Calculated properties

According to HSE, tetragonal Hf4 Ni1 Sn1 in P4/mcc (remark: doubtful: it includes the strain energy of another functional's geometry) has a heat of formation of -0.28 eV/atom.

At the r²SCAN level, CdPbAsSb in I212121 shows a heat of formation of -0.02 eV/atom.

According to r²SCAN, orthorhombic Al3 Pt1 Ta1 Ti1 in Amm2 has a heat of formation of -0.60 eV/atom.

According to PET-OMAD-S+D3(BJ) (machine-learned potential), monoclinic ordered Cu2HgGeTe1.5S2.5 in Pm has a heat of formation of -0.21 eV/atom.

At the rev-vdW-DF2 level, monoclinic ordered Ba0.5Sr0.5Tl2O2 in P2/m (remark: doubtful: it relaxed to a cell whose proportions differ from the given one's by over 8%) shows a heat of formation of -1.59 eV/atom.

According to r²SCAN+D3(BJ)-ATM+SOC, hexagonal Al1 As2 Ti6 in P-62m has a heat of formation of -0.73 eV/atom.

At the MACE-MPA-0 (machine-learned potential) level, hexagonal B2 Tb1 in P6/mmm shows a heat of formation of -0.55 eV/atom.

At the r²SCAN-L level, tetragonal Co2 Pd1 Si2 in P4/mbm (remark: doubtful: it includes the strain energy of another functional's geometry) shows a heat of formation of -0.40 eV/atom.